DFT results

N2 adsorbed on GaN(0001), with NH2 on three in four of the top Ga atoms and NH3 on the rest, coverage 0.95 per nm², intact by HSE06-D3//r2SCAN+rVV10 (remark: not checked against measurements; the slab has an unscreened polarization field) => adsorption energy, defined as E(adsorbate/surface) − E(surface) − E(free adsorbate) -0.11 eV
AlCpCl2 adsorbed on Al/Ru-terminated RuAl(110) by r2SCAN+rVV10//rev-vdW-DF2 (remark: the same calculation in rev-vdW-DF2 missed its lab check; an adsorbate's ring lies on the surface, and has nearly left its metal; the slab's lower magnetic state isn't used) => energy of adsorption (negative = exothermic) -3.71 eV, ΔE$_{form}$ (ref. Al(s), CH$_{4}$(g), HCl(g), H$_{2}$(g)) 0.50 eV
CH$_{3}$CH$_{2}$CCH adsorbed on the Co/Si-terminated CoSi$_{2}$(110) surface by r2SCAN+rVV10//rev-vdW-DF2 (remark: the same calculation in rev-vdW-DF2 missed its lab check) => energy of adsorption (negative = exothermic) -2.98 eV, formation energy relative to CH$_{4}$(g) and H$_{2}$(g) 3.06 eV
Al(CH3)3 adsorbed on Rh(111) precovered with 11.9 Al per nm², 1.01 nm² cell by optB88-vdW//rev-vdW-DF2 (remark: the same calculation in rev-vdW-DF2 missed its lab check on clean surfaces; an adsorbed state may be short-lived; the search may have missed a lower arrangement of the layer) => energy of adsorption (negative = exothermic) -0.67 eV
HCHO on Cp-precovered Ru(0001) (1.9 Cp/nm²), 1.59 nm² cell by RPBE//rev-vdW-DF2 (remark: the same calculation in rev-vdW-DF2 missed its lab check on clean surfaces) => energy of adsorption (negative = exothermic) -0.45 eV
MoBr$_{4}$(ads) on H-precovered Mo(110) with an H areal density of 10.7 × 10^14 cm⁻², 1.12 nm² cell by RPBE//rev-vdW-DF2 (remark: the same calculation in rev-vdW-DF2 missed its lab check on clean surfaces; it may split as it lands) => energy of adsorption (negative = exothermic) -2.73 eV
AlEt3 adsorbed on hydroxylated monoclinic HfO2(001), with 7.6 bridging OH per nm², coverage 0.95 per nm², intact by rev-vdW-DF2//r2SCAN+rVV10 (remark: not checked against measurements; counts from the monomer, though the vapour can be largely dimers) => adsorption energy, defined as E(adsorbate/surface) − E(surface) − E(free adsorbate) -1.62 eV
IrF6 adsorbed on Ir(211) precovered with 3.7 Si per nm², 1.09 nm² cell by r2SCAN+rVV10//rev-vdW-DF2 (remark: the same calculation in rev-vdW-DF2 missed its lab check on clean surfaces; it may split as it lands) => energy of adsorption (negative = exothermic) -4.77 eV
Al(CH3CH(CH2)CH3)2(CH3) adsorbed on Al-terminated D023-ZrAl3(110) by optB88-vdW//rev-vdW-DF2 (remark: the same calculation in rev-vdW-DF2 missed its lab check; some starts fell apart, so it may be short-lived) => energy of adsorption (negative = exothermic) -1.46 eV, ΔE$_{f}$ (vs. Al(s), CH$_{4}$(g), H$_{2}$(g)) 4.22 eV
SiMe3(NMe2) adsorbed on chlorinated α-Al2O3(0001), with 5.1 terminal Cl and 5.1 bridging OH per nm², coverage 0.73 per nm², intact by ωB97M-V//r2SCAN+rVV10 (remark: not checked against measurements) => adsorption energy, defined as E(adsorbate/surface) − E(surface) − E(free adsorbate) -0.37 eV